{"formula": "otherwise Cl-covered Si(001)-2×1", "case": "reaction B(CH3)3(g) → B(CH3)2* + CH3* (dissociative adsorption) at the two atoms of one dimer (bare Si and bare Si), 2.36 nm² cell", "xc": "r2SCAN+rVV10", "remark": "this method missed its lab check on barriers", "transition-state energy above the adsorbed reactants [eV]": 0.09, "ΔETS (vs. separated reactants) [eV]": -0.28, "reverse barrier [eV]": 2.01, "overall kinetic barrier (largest E_later − E_earlier over all pairs of states) [eV]": 0.09}
{"formula": "CH2OH adsorbed on Rh(111) precovered with 11.9 O per nm²", "case": "1.01 nm² cell", "xc": "RPBE//rev-vdW-DF2", "remark": "the same calculation in rev-vdW-DF2 missed its lab check on clean surfaces; the layer rearranges into a higher form than its reference, and a lower one may exist", "formation energy taking CH4(g), H2O(g) and H2(g) as reference states [eV]": 2.15, "adsorption energy relative to that on the clean surface (positive = destabilized) [eV]": 0.40}